Calculated properties

[r2SCAN+rVV10] GeAsTe₃ (space group P2₁/m, monoclinic), (0 0 1) surface plane, terminated by half a plane of As over 2 Te: electron work function = 4.91 eV
[r2SCAN meta-GGA] BaPtGe3 (space group I4mm), (101) surface, ending in Ba over Ge and Pt: electron work function = 1.66 eV
[r2SCAN meta-GGA] La₂Sc₂Sn₂O (space group I4/mmm, tetragonal), (1 0 3) surface plane, terminated by Sn over La₂Sc: electron work function = 3.89 eV
[r2SCAN meta-GGA] Ho₂Ni₂In (space group Cmmm, orthorhombic), (0 0 1) surface plane, terminated by half a plane of Ho over Ni₂In: electron work function = 3.12 eV
[r2SCAN+rVV10] Ba₂Pd₃AuSb₄ (space group P-4m2, tetragonal), (0 0 1) surface plane, terminated by Ba over Sb: electron work function = 2.05 eV
[r2SCAN meta-GGA] HfFe₄Al₈ (space group I4/mmm, tetragonal), (1 0 0) surface plane, terminated by Al over Al and 4 Fe: electron work function = 4.39 eV
[r2SCAN meta-GGA] Sc₂InSe (space group P6₃/mmc, hexagonal), (10-11) surface plane, terminated by Sc over Se: electron work function = 2.97 eV
[r2SCAN meta-GGA] YRh₂Si₂ (space group I4/mmm, tetragonal), (0 0 1) surface plane, terminated by Y over Si: electron work function = 2.79 eV
[r2SCAN meta-GGA] BaCrS₂ (space group P4/nmm, tetragonal), (0 0 1) surface plane, terminated by S over Ba: electron work function = 3.07 eV
[r2SCAN meta-GGA] LaPtGe (space group I4₁md, tetragonal), (0 0 1) surface plane, terminated by Pt over Ge: electron work function = 4.62 eV
[r2SCAN meta-GGA] Zr₂Ni₂InSb (space group I-42d, tetragonal), (1 1 2) surface plane, terminated by InSb over 2 Ni: electron work function = 4.56 eV
[r2SCAN meta-GGA] Mo9O26 (space group P2/c), (001) surface, ending in O over MoO and O: electron work function = 5.15 eV